First-principles data

Task: estimate the DFT-r2SCAN result for the (110) surface plane of Ga12ZnNa4P10 in No. 217 (remark: perhaps lowered by a distortion).
Answer: specific surface energy 0.73 J m⁻²

Q: What does DFT-r2SCAN give for the (21-31) surface of CaLa3Rh4O14 in R-3m?
A: The specific surface energy is 1.21 J m⁻².

Q: What does DFT-r2SCAN give for the (0001) surface plane of Al3Cd3Ag7TiB4 in No. 156?
A: The specific surface energy is 0.77 J m⁻².

Task: estimate the DFT-r2SCAN result for the (001) surface plane of Pd4Fe in No. 87.
Answer: specific surface energy 1.75 J m⁻²

Task: estimate the r2SCAN+rVV10 result for the (301) surface plane of CrO3 in No. 62 (no spin).
Answer: specific surface energy 0.23 J m⁻²

Task: estimate the DFT-r2SCAN result for the (110) surface plane of β-MnSe.
Answer: specific surface energy 0.52 J m⁻²

Task: estimate the DFT-r2SCAN result for the (001) surface plane of Be2Pt2Ca in No. 139.
Answer: specific surface energy 1.18 J m⁻²

Task: estimate the DFT-r2SCAN result for the (100) surface plane of Al6Ga2Sc3Ge in No. 12.
Answer: specific surface energy 1.10 J m⁻²

Task: estimate the DFT-r2SCAN result for the (102) surface plane of Ga2ZnSiN4 in No. 82.
Answer: specific surface energy 2.13 J m⁻²

Q: What does DFT-r2SCAN give for the (210) surface of KTaSb2O6 in Pa-3?
A: The specific surface energy is 0.75 J m⁻².

Q: What does DFT-r2SCAN give for the (0001) surface plane of V2Zn3O8 in No. 166?
A: The specific surface energy is 0.68 J m⁻².

Task: estimate the r2SCAN+U result for the (11-20) surface of Fe2F9 in R32 (remark: may be polar).
Answer: specific surface energy 0.26 J m⁻²

Q: What does DFT-r2SCAN give for the (10-11) surface plane of UPb2BaRb2O9 in No. 165 (remark: may be polar)?
A: The specific surface energy is 0.90 J m⁻².

Task: estimate the DFT-r2SCAN result for the (101) surface plane of Ga3Fe in No. 136 (no spin) (remark: may be polar).
Answer: specific surface energy 1.61 J m⁻²

Q: What does DFT-r2SCAN give for the (110) surface plane of ReW in No. 129?
A: The specific surface energy is 3.24 J m⁻².

Q: What does r2SCAN+rVV10 give for the (13-41) surface plane of CsGeH3 in No. 160?
A: The specific surface energy is 0.24 J m⁻².

Q: What does DFT-r2SCAN give for the (150) surface of LaPtGe2 in Immm?
A: The specific surface energy is 0.93 J m⁻².

Q: What does DFT-r2SCAN give for the (110) surface plane of BiCu3La3Sb3 in No. 5?
A: The specific surface energy is 1.03 J m⁻².

Q: What does DFT-r2SCAN give for the (001) surface plane of Pd4Lu5La3 in No. 25?
A: The specific surface energy is 0.73 J m⁻².

Task: estimate the DFT-r2SCAN result for the (010) surface plane of AlBa3O4F in No. 62.
Answer: specific surface energy 0.62 J m⁻²

Task: estimate the DFT-r2SCAN result for the (010) surface plane of PtPdP4 in No. 14.
Answer: specific surface energy 1.37 J m⁻²

Q: What does DFT-PBEsol give for the (210) surface of Zr2N in P42/mnm?
A: The specific surface energy is 2.15 J m⁻².

Task: estimate the DFT (LDA) result for the (10-10) surface plane of Os3WSc2 in No. 194.
Answer: specific surface energy 2.74 J m⁻²

Task: estimate the r2SCAN+rVV10 result for the (10-2) surface of NaCaIn4N4 in P2/m.
Answer: specific surface energy 0.99 J m⁻²

Task: estimate the r2SCAN+rVV10 result for the (10-10) surface plane of Mg4Te3S in No. 156.
Answer: specific surface energy 0.42 J m⁻²

Q: What does DFT-r2SCAN give for the (110) surface plane of GeSi3C4 in No. 26?
A: The specific surface energy is 2.63 J m⁻².

Task: estimate the DFT-r2SCAN result for the (010) surface plane of Al3YO6 in No. 12.
Answer: specific surface energy 1.48 J m⁻²

Q: What does DFT-r2SCAN give for the (101) surface of Sc3TiN3 in Cm?
A: The specific surface energy is 1.55 J m⁻².

Task: estimate the DFT-r2SCAN result for the (101) surface plane of Al3CuSb2Te2 in No. 115 (remark: may be polar).
Answer: specific surface energy 0.58 J m⁻²

Task: estimate the DFT-r2SCAN result for the (010) surface of Cu2In6O5Br5 in Cmcm.
Answer: specific surface energy 0.03 J m⁻²

Q: What does r2SCAN+rVV10 give for the (311) surface of CdZnAs4 in F222 (remark: may be polar)?
A: The specific surface energy is 0.69 J m⁻².

Q: What does r2SCAN+U give for the (101) surface of KBaCuO3 in Pbca (remark: perhaps lowered by a distortion)?
A: The specific surface energy is 0.60 J m⁻².